## same-plane nearest-neighbor tellurium vacancy pair in an isolated 2H-WTe<sub>2</sub> monolayer
DFT-HSE06 results
remark: not checked against measurements
complex binding energy for neutral pair from neutral constituents (energy released on pairing): 0.06 eV

## N_S in the top S plane paired with the nearest-site N_S in the bottom plane of free-standing ML 2H-MoS<sub>2</sub>
DFT-HSE06 results
remark: not checked against measurements
complex binding energy for neutral pair from neutral constituents (energy released on pairing): 0.67 eV

## a vacancy of S beside a vacancy of S in the same plane in free-standing monolayer GeS (puckered)
DFT-HSE06 results
remark: the same atoms are lower as another defect; not checked against measurements
complex binding energy for neutral pair from neutral constituents (energy released on pairing): 0.17 eV

## Al3Y (P63/mmc), Al on Y's site paired with one Y vacancy
RPBE results
remark: not checked against measurements
complex binding energy for Y vacancy and Al on Y's site (energy released on pairing): 0.14 eV

## (Sn_WV_Se) pair in suspended monolayer 2H-WSe<sub>2</sub>
rev-vdW-DF2 results
remark: not checked against measurements
complex binding energy for neutral pair from neutral constituents (energy released on pairing): 1.29 eV

## same-plane nearest-neighbor selenium vacancy pair in an isolated 2H-MoSe<sub>2</sub> monolayer
r2SCAN+rVV10 results
remark: not checked against measurements
complex binding energy for neutral pair from neutral constituents (energy released on pairing): 0.11 eV

## a vacancy of Sn beside a vacancy of S in free-standing monolayer 1T-SnS2
r2SCAN+rVV10 results
remark: depends on the cell's size; not checked against measurements
complex binding energy for neutral pair from neutral constituents (energy released on pairing): 2.09 eV

## Lu1 Si1 (Cmcm), complex of one Lu atom on an Si site and one Si vacancy
RPBE results
remark: not checked against measurements
complex binding energy for Si vacancy and Lu on Si's site (energy released on pairing): 1.37 eV

## Ge on In's site beside a vacancy of Se in free-standing monolayer InSe
r2SCAN+rVV10 results
remark: not checked against measurements
complex binding energy for neutral pair from neutral constituents (energy released on pairing): 0.68 eV

## monolayer of SnO in vacuum with two neighboring oxygen atoms missing from the same plane
r2SCAN+rVV10 results
remark: not checked against measurements
complex binding energy for neutral pair from neutral constituents (energy released on pairing): 0.58 eV

## Al1 Pd1 (P2<sub>1</sub>3), complex of one Al atom on an Pd site and one Pd vacancy
RPBE results
remark: not checked against measurements
complex binding energy for Pd vacancy and Al on Pd's site (energy released on pairing): 0.08 eV

## Al2 Ti1 (Cmmm), complex of one Al atom on an Ti site and one Ti vacancy, with b the longer of the a and b axes
RPBE results
remark: not checked against measurements; uses lower magnetic states in which it wasn't relaxed
complex binding energy for Ti vacancy and Al on Ti's site (energy released on pairing): 0.15 eV